First-principles data

Compound, Space group, System, Method, Defect formation energy E^f for a mid-gap Fermi level [eV]
BaSr2F6, I4/mmm, "Y on Sr's site, in the growth that favours it most", r2SCAN with HSE06 band edges, -2.67